First-principles data

Calculations on those unreacted O-H bonds that were held in place (5 per cell) around the step O-H* + GaMe3 → O-GaMe2* + CH4 on α-cristobalite SiO2(101) slab bearing 4.9 single silanols (≡Si-OH) per square nanometer of surface (1.6 nm² cell) with finite-field PBEsol (remark: not checked against measurements; the product may have lower forms; each bond is taken as a local mode) yield a total integrated IR intensity of their stretching bands after the step (out-of-plane polarization) of 29 km/mol.

Calculations on those unreacted N-H bonds that were held in place (11 per cell) around the step N-H* + MoCl5 → N-MoCl4* + HCl on β-Si3N4(0001) surface terminated with 6.0 NH2 and 6.0 NH per nm² (1.5 nm² cell) with finite-field PBEsol (remark: not checked against measurements; other bonds also changed, which the equation doesn't show; each bond is taken as a local mode) yield a total stretching-mode intensity IIR before the reaction step (surface-normal field) of 151 km/mol.

With finite-field PBEsol, we obtain for those unreacted O-H bonds that were held in place (3 per cell) around the step O-H* + Hf(NMe2)4 → O-Hf(NMe2)3* + HNMe2 on AlN(10-10) surface with each top-layer Al capped by one OH and each top-layer N by one H (0.9 nm² cell) (remark: not checked against measurements; each bond is taken as a local mode) a total stretching-mode intensity IIR before the reaction step (surface-normal field) of 31 km/mol.

With finite-field PBEsol, we obtain for those unreacted O-H bonds that were held in place (11 per cell) around the step O-H* + O-HfCl3* → (O)2HfCl2* + HCl (earlier: HfCl4 binds at O-H and loses Cl as HCl) on surface-hydroxylated α-Al2O3(0001) with bridge-bonded OH at an areal density of 15.3 nm⁻² (1.4 nm² cell) (remark: not checked against measurements; each bond is taken as a local mode) a total stretching-mode intensity IIR before the reaction step (surface-normal field) of 65 km/mol.